DFT results

Zn4Cu2Au4ZrHf in C2/m, monoclinic by AM05 → density of states within about 0.4 eV of the Fermi level 0.480 states/eV per atom
AgPd3ZrHf in Imm2, orthorhombic by rev-vdW-DF2 → density of states within about 0.4 eV of the Fermi level 0.433 states/eV per atom
Pt2MnTa in Fmmm, orthorhombic by HSEsol → density of states within about 0.4 eV of the Fermi level 0.410 states/eV per atom, spin polarisation near the Fermi level -45.12 %, largest spin moment on one atom 4.001 μB
Ag4Pt5 in I4/mmm, tetragonal by HISS → density of states within about 0.4 eV of the Fermi level 0.342 states/eV per atom
niobium disulphide (NbS2) in P63/mmc, hexagonal by r²SCAN+D3(BJ)+SOC → density of states within about 0.4 eV of the Fermi level 0.581 states/eV per atom
Ru2HfSc in Immm, orthorhombic by optB86b-vdW → density of states within about 0.4 eV of the Fermi level 0.548 states/eV per atom
Ti3C2Ga in P63/mmc, hexagonal by r2SCAN meta-GGA → density of states within about 0.4 eV of the Fermi level 0.277 states/eV per atom
MoNb3S8 in R3m, rhombohedral, (0001)-plane biaxial strain: +3%, cell clamped out of plane by vdW-DF-cx → density of states within about 0.4 eV of the Fermi level 0.722 states/eV per atom
RhMnSb in F-43m, cubic by r2SCAN meta-GGA → density of states within about 0.4 eV of the Fermi level 0.592 states/eV per atom, spin polarisation near the Fermi level 4.66 %, largest spin moment on one atom 4.025 μB
Al3Rh2Ti in P4/mmm, tetragonal by DFT (PBEsol) → density of states within about 0.4 eV of the Fermi level 0.470 states/eV per atom
ZnV3Nb2 in Amm2, orthorhombic by HSE06 hybrid DFT → density of states within about 0.4 eV of the Fermi level 0.672 states/eV per atom, highest zone-centre vibration of the computed cell 330.6 cm⁻¹, energy of mixing from V5Zn and Nb5Zn in the Cmmm structure 25.96 meV/atom
AuAgRu4Y6 in I4/mmm, tetragonal by WC → density of states within about 0.4 eV of the Fermi level 0.540 states/eV per atom